Calculated properties

formula; symmetry; system; theory; remark; result
gas-phase electron–ReO2F3 collision process yielding the ReO2F2⁺ fragment ion, a neutral F atom and 2 free electrons; -; -; r2SCAN-D4//ωB97X-D3(BJ); not checked against measurements; Eth (thermochemical, 0 K) 13.53 eV
cubic Rh; Fm-3m; decohesion at a (111) layer of lithium atoms substituting for rhodium, Li at the cleaved surface after relaxation, Li areal density 4.0 nm⁻², i.e. 1 per 4 in-plane primitive cells, uncharged cell, interlayer spacing 2.19 Å at the cut; DFT (r2SCAN); -; "q_Bader(Li) 0.86 e; shortest lithium-rhodium distance 2.701 Å; height of lithium relative to the outermost substrate atom 0.27 Å"
otherwise clean Si(001)-2×1 with one C atom at the other end of the first atom's dimer; -; reaction Cl* + H* → HCl(g) (recombinative desorption) at neighbouring atoms of two dimers in one row (Si-Cl and Si-H), 2.36 nm² supercell; rev-vdW-DF2//r2SCAN+rVV10; not checked against measurements; ΔE_rxn (separated products) 2.32 eV
atomic H adsorbed on θ-TaN(0001), with a full layer of NH in the places of the next N; -; coverage of 1.12 × 10¹⁴ cm⁻²; RPBE; an idealized termination; minimum H-Ta distance between adsorbate H and surface Ta 1.78 Å
otherwise H-covered Si(110); -; band of the Si-H stretch of SiH bonded to three Si (3 modes per cell) at the reacting site before the step SiHCl3(g) → SiHCl2* + Cl* (at two bonded surface atoms (bare Si and bare Si)), 1.3 nm² cell; rev-vdW-DF2; -; intensity-weighted band center in the harmonic approximation 2074 cm⁻¹
(100) 180° domain wall in orthorhombic Pca21 Hf0.5Zr0.5O2; -; with the tetragonal pattern kept and the polar layers in register, cations ordered in planes that alternate along c, at +1% biaxial strain across the polar axis; DFT (r2SCAN); not checked against measurements; "γDW 199.5 mJ/m²; domain-wall migration barrier for a one-step shift of the whole wall, with O staying in its cation tetrahedron 108.3 mJ/m²; polarisation jump ΔP across the wall, oxygen not leaving its cation tetrahedron 95.7 μC/cm²"
reaction NH2(a) → NH(a) + H(a) on δ-Ni2Si(100), Ni termination, b < a < c axis convention; -; -; optB88-vdW//rev-vdW-DF2; not checked against measurements; ΔE of reaction with adsorbates at infinite separation 0.63 eV
amorphous Al2O3 film surface with an areal OH density of 7.2/nm²; -; "reaction Mo(CO)6 → Mo(CO)5* + CO at a full inhibitor layer of bis(dimethylamino)dimethylsilane (bound by SiMe2(NMe2)2 + H* → SiC4H12N* + C2H7N; 1.8 per nm²), cell footprint 1.11 nm², gas pressure set to 10 Pa"; transition-state theory on ωB97M-V//r2SCAN+rVV10; "not checked against measurements; one patch of a glass that a learned potential made; the slab has a lower form; with estimated vibrations"; "Arrhenius activation energy of the reaction from the adsorbed state at 250 °C 1.46 eV; log k (base 10, k in s⁻¹) for the surface reaction from the adsorbed state at 250 °C -2.5; log10 of the rate constant of the reverse reaction in s⁻¹ at 250 °C 5.6; log10 of the reaction probability at 250 °C -14.4"
In-Ga-Zn oxide (amorphous, 1:2:1 metal atomic ratio); -; "Zn atom (neighbours O at 1.96, 1.98, 2.01 and 2.07 Å; nearest metal In at 2.89 Å; 4.21 Å from the defect) at an O vacancy (charge +1; the missing O was bonded to 3 Ga; nearest metals Ga at 1.8 Å, Ga at 1.9 Å, Ga at 2.1 Å, Zn at 2.7 Å and Ga at 3.6 Å)"; HSE06 on r2SCAN geometries; "a learned potential made the glass; this form is never the stable one in HSE06"; "s-orbital spin population in the atom's PAW sphere 0.003 electrons; p-projected spin density integrated over the atomic PAW sphere 0.003 electrons; net spin of d character in the atom's projector augmented-wave sphere 0.001 electrons"
In-Ga-Zn oxide (amorphous, 1:1:2 metal atomic ratio); -; "In atom (bonded to 6 O; 2.80 Å from the defect) at interstitial H (charge +1; as a hydroxyl; nearest metals Zn at 2.3 Å, In at 2.6 Å, In at 2.8 Å, Ga at 2.8 Å and Zn at 3.3 Å)"; HSE06 on r2SCAN geometries; "such values missed their lab check, which had only other elements; a learned potential made the glass"; quadrupole coupling constant C_Q of ¹¹⁵In 312 MHz
beta-Ga2O3; C2/m; interstitial N, in its lowest form at each charge; DD-r2SCAN; "the supercell may bias an open shell's anisotropy; not checked against measurements"; "minimum principal component of the elastic dipole tensor for q = 0 (positive = expansive) 7.0 eV; P2 (q = 0), elastic dipole tensor eigenvalue with P1 ≤ P2 ≤ P3 (positive for expansion) 12.0 eV; maximum eigenvalue of the elastic dipole tensor Pij for q = 0 (positive = expansive) 20.2 eV"
1H-WSe2 monolayer, free-standing, with one top-side Se point vacancy and one Ga atom; -; -; RPBE on r2SCAN+rVV10 geometries; "not checked against measurements; assumes that the spin changes freely"; "activation energy for passing through the sheet from above, starting from the landing site 4.00 eV; energy barrier for penetration through the sheet from below, measured from the landing site 3.64 eV"
SiOCH model surface of methylated a-SiO2 (2.8 Si-CH3/nm², 1.4 OH/nm²); -; reaction O-H* + AlMe2(OiPr) → O-AlMe2* + iPrOH (AlMe2(OiPr) = isopropoxodimethylaluminium), cell footprint 1.45 nm², gas pressure set to 10 Pa; transition-state theory on optB88-vdW//r2SCAN+rVV10; "r2SCAN+rVV10 missed its lab check on sticking probabilities; an upper limit; no saddle was found; one patch of a glass that a learned potential made; the slab may have a lower form"; log10 of the reaction probability at 250 °C 0.0
Cu2O(100) with a bridging OH density of 5.6 nm⁻², as a model of the native oxide on Cu; -; tricarbonyl(1,3-cyclohexadiene)ruthenium adsorbed, surface cell area 1.43 nm²; r2SCAN+rVV10; -; "difference in cell dipole moment, after minus before adsorption (positive if its positive end points outward) 0.24 e Å; ZPE correction to the adsorption energy 0.01 eV; molar entropy of adsorption (harmonic) at 250 °C and 1 bar -187 J/(mol K)"
reaction SnH3(CF3)(g) + e⁻ → SnH3⁻(g) + CF3(g); -; -; ωB97M-V//ωB97X-D3(BJ); not checked against measurements; Eth (thermochemical, 0 K) 1.04 eV
SiCl2I2 on Ni/Si-terminated NiSi(111); -; -; r2SCAN+rVV10//rev-vdW-DF2; the same calculation in rev-vdW-DF2 missed its lab check; "binding energy to the surface (negative if bound) -0.73 eV; E_f (vs. HCl(g), SiH4(g), HI(g), H2(g)) -3.71 eV"